Simulation summary

[r²SCAN] Ba2Nb5O9 (P4/mmm), +3% biaxial strain in the (001) plane, other dimensions held: average nearest-neighbor distance = 2.194 Å, d_min(Ba–first shell) = 2.901 Å, distance from barium to the furthest atom in its first coordination sphere = 3.046 Å
[r²SCAN] In2Al3AsBi4 (R3m), on the lattice of In2Al3AsSb4: average nearest-neighbor distance = 2.640 Å, Bi-site bond length averaged over the 4 nearest neighbours = 2.728 Å
[r²SCAN] In2CoNiBi2 (R3m), on the lattice of In2CoNiSb2: average nearest-neighbor distance = 2.663 Å, d_avg (Bi site to first-shell neighbours) = 2.847 Å
[HSE06+D3] trigonal elemental selenium, +1.5% shear strain between [0001] and [1-100]: average nearest-neighbor distance = 2.349 Å, d_min(Se–first shell) = 2.349 Å, distance from selenium to the furthest atom in its first coordination sphere = 2.349 Å
[r²SCAN] delafossite CoPdO2 (R-3m), +4.5% shear strain between [1-100] and [0001]: average nearest-neighbor distance = 1.917 Å, d_min(Co–first shell) = 1.889 Å, distance from cobalt to the furthest atom in its first coordination sphere = 1.900 Å
[PBEsol] Sn3Ir4FeLa2 (P-4m2), on the lattice of La2FeIr4Ge3: average nearest-neighbor distance = 2.611 Å, d_avg (Sn site to first-shell neighbours) = 2.491 Å
[HSE06] LaCuF6 (R-3m), on the lattice of AcCuF6: average nearest-neighbor distance = 1.990 Å, La-site bond length averaged over the 12 nearest neighbours = 2.675 Å
[PBEsol] MnIr (P4/mmm), +2.4% shear strain between [110] and [001]: average nearest-neighbor distance = 2.565 Å, d_min(Mn–first shell) = 2.565 Å, distance from manganese to the furthest atom in its first coordination sphere = 2.660 Å
[r²SCAN] chalcopyrite cadmium tin diarsenide, +3% biaxial strain in the (001) plane, other dimensions held: average nearest-neighbor distance = 2.683 Å, d_min(Cd–first shell) = 2.723 Å, distance from cadmium to the furthest atom in its first coordination sphere = 2.723 Å
[r²SCAN] Bi4Sc5S (I4/mmm), on the lattice of Sc5Sb4S: average nearest-neighbor distance = 2.778 Å, Bi-site bond length averaged over the 6 nearest neighbours = 2.920 Å
[r²SCAN] SnTi3 (Pmmn), +2% uniaxial strain along [001], other dimensions held: average nearest-neighbor distance = 2.843 Å, d_min(Sn–first shell) = 2.856 Å, distance from tin to the furthest atom in its first coordination sphere = 3.122 Å
[PBEsol] Sc2MnCo3 (Cmmm), on the lattice of Sc2MnRh3: average nearest-neighbor distance = 2.605 Å, d_avg (Co site to first-shell neighbours) = 2.860 Å